Computed values

a shorted capacitor of tetragonal (P4mm) KNbO3 (001) between TiN(001) electrodes, 16 cation planes thick, ending in NbO2 below and KO above, rock-salt TiN strained to fit the film, started as one domain, polarized toward the top interface, polarity named as it started
functional: r2SCAN+rVV10
remark: not checked against measurements; the electrode is strained by up to 6.0%; the film split into two opposed domains, so its polarization and field are only means
relative change in out-of-plane lattice spacing from bulk to film center at the same in-plane lattice: -0.9 %